Simulation summary

## the gas-phase oxidative addition Mo(CH2CHCH2)Cp(CO) + HCl → MoH(CH2CHCH2)CpCl(CO)
ωB97X-D3(BJ) results
remark: a species has a lower, rearranged form; the path may end in a higher isomer of the product
charge on the molybdenum centre in the product by Hirshfeld partitioning: 0.41 e